Formula & Space group & Functional & Computed band-gap energy [eV] \\
\hline
ScWN₃ & R3c, No. 161 & DFT (r2SCAN) & 1.81 \\